DFT results

## alpha-quartz SiO2 (P3221), F on O's site next to interstitial F, charge 0, atom: F with 1 Si at 1.59 Å, part of the defect, the higher in binding energy of 2 such
r²SCAN ΔSCF results
remark: such values missed their lab check, which had only other elements
F 1s XPS chemical shift vs. F on the O site (q = +1): -3.75 eV
initial-state contribution to the F 1s core-level shift relative to substitutional F on the O site in charge state +1: -3.90 eV
F 1s XPS shift due to final-state effects (referenced to fluorine substituting for oxygen in the +1 charge state): 0.15 eV